Calculated properties

We ran r2SCAN meta-GGA on GaAlN2 (space group P3m1) (-0.75% isotropic strain within the (11-20) plane) and found that its directionally averaged hole effective mass (harmonic mean) is 0.737 m₀, its E(ε) − E(0) is 1.765 meV/atom and its average in-plane stress (tensile positive) is -3.247 GPa. When In4Al3P3As4 (space group R3m) is calculated with PET-OMat-S (machine-learned potential), the Voigt–Reuss–Hill shear modulus is 32.74 GPa, the E_VRH is 83.17 GPa, the elastic stiffness coefficient c11 is 108.8 GPa, the elastic stiffness coefficient c12 is 37.80 GPa, the elastic stiffness coefficient c13 is 32.18 GPa and the elastic stiffness coefficient c33 is 120.8 GPa.